r²SCAN+D3(BJ)-ATM gives the Caᵢ× defect in 6H-perovskite Ba₃CaRu₂O₉ (30-atom supercell) (remark: not the ground state; doubtful: a missing or small moment may come from starting with too little spin, or none) a net μ_spin per cell of 6 Bohr magnetons and a largest local magnetic moment (spin contribution) of 1.216 Bohr magnetons.

r2SCAN predicts that Rb substituting for Ba in rhombohedral BaTiO3 (space group R3m) (1 in 9) (remark: doubtful) has a net μ_spin per cell of 1 Bohr magnetons.